Calculated properties

Compound & Symmetry & Case & Theory & Calculated bandgap [eV] \\
\hline
La2CuC & Immm, orthorhombic & in the La2RuC lattice & HSE06 hybrid DFT & 0.00 \\